DFT results

crystal, space group, theory, remark, formation energy [eV per atom], observed
SnGe7, P-43m, SevenNet-l3i5 (machine-learned potential), -, 0.0, -
Ba2ScTaO6, Pmm2, RPBE, doubtful: it includes the strain energy of another functional's geometry, -2.9, -
W2Sn2S5Te3, P3m1, r2SCAN+D3(BJ), -, -0.3, -
InNiAu2Sn2, Immm, DFT-PBEsol, -, -0.1, -
InGaAlN3, P3m1, PET-OMAD-S+D3(BJ) (machine-learned potential), -, -0.7, -
KEuNi2As2, P-3m1, DFT-PBEsol, -, -0.6, -
InGa2BN4, P3m1, DFT-r2SCAN, -, -0.3, -
NdFe6Si6, P6/mmm, DFT-PBE, -, -0.4, -
BiSbO2Se2, Cmmm, optB88-vdW, doubtful: it includes the strain energy of another functional's geometry, -0.5, -
TaNbO4, Cmmm, DFT (LDA), doubtful: it includes the strain energy of another functional's geometry, -2.9, -
Zr3NbO8, Pmmm, DFT (LDA), doubtful: it includes the strain energy of another functional's geometry, -3.6, -
W3Ti2Si4, C2/m, DFT-PBEsol, -, -0.3, -
δ-gallium monoselenide, P63mc, DFT (LDA), doubtful: it includes the strain energy of another functional's geometry, -0.5, "GaSe (phase not stated): formation enthalpy = -35 kcal/mol, or -0.759 eV/atom (298 K, combustion calorimetry)"
GeBiSbS4, I-4m2, DFT-PBE, -, -0.2, -
Rb5AgSe3, P-62m, DFT-PBE, -, -0.8, -
Pb5ZrMn4O15, Pmm2, PBE+U, -, -1.9, -